Computed values

Formula & Symmetry & Case & Method & Remark & Result \\
\hline
NaLiC2 & Imm2 & - & r2SCAN+D3(BJ) & - & hole conductivity effective mass (directional harmonic mean) 2.071 m_0 \\
MgZn2O3 & C2/m & +0.8% uniaxial strain along [100] & PBEsol & - & hole conductivity effective mass (directional harmonic mean) 1.233 m_0; strain-induced change in total energy 0.382 meV per atom; longitudinal stress in uniaxial tension (+) or compression (−) 1.751 GPa \\
Sn2SSe3 & - & two-dimensional structure & PBE & - & hole conductivity effective mass (directional harmonic mean) 0.390 m_0 \\
W3MoS5Se3 & Pm & at 6 GPa & LDA & - & hole conductivity effective mass (directional harmonic mean) 0.647 m_0 \\
Li4GeCO6 & C2 & at 16 GPa & r²SCAN & - & hole conductivity effective mass (directional harmonic mean) 1.560 m_0 \\
Ge2PBr & - & two-dimensional structure, uniaxial Δa/a0 = +2.4%, with a the shortest lattice vector & LDA & - & hole conductivity effective mass (directional harmonic mean) 0.384 m_0 \\
Sc2Se3 & Pnma & - & revTPSS & - & hole conductivity effective mass (directional harmonic mean) 0.540 m_0 \\
ZnSn5O6 & P4mm & - & PBE+D3(BJ) & - & hole conductivity effective mass (directional harmonic mean) 1.263 m_0 \\
In2AlPAs2 & Cm & at 8 GPa & PBEsol & - & hole conductivity effective mass (directional harmonic mean) 0.162 m_0 \\
rh-In2O3 & - & - & PBE & doubtful & hole conductivity effective mass (directional harmonic mean) 1.681 m_0 \\
Pb4SSe3 & Pmm2 & - & LDA & doubtful: the gap is so narrow that the bands may be inverted & hole conductivity effective mass (directional harmonic mean) 0.110 m_0 \\
Pb2MgSSe2 & Immm & - & PBEsol & - & hole conductivity effective mass (directional harmonic mean) 0.234 m_0 \\
RbZn2BO3Br2 & R32 & - & AM05 & - & hole conductivity effective mass (directional harmonic mean) 1.998 m_0 \\
ZnSiH6 & Imma & - & PBEsol & - & hole conductivity effective mass (directional harmonic mean) 0.519 m_0 \\
Ba2TiSnO6 & P4/mmm & - & WC & doubtful & hole conductivity effective mass (directional harmonic mean) 1.104 m_0 \\
La3NbO7 & Cmcm & uniaxial [100] strain of -4.5% & PBE & doubtful & hole conductivity effective mass (directional harmonic mean) 0.929 m_0 \\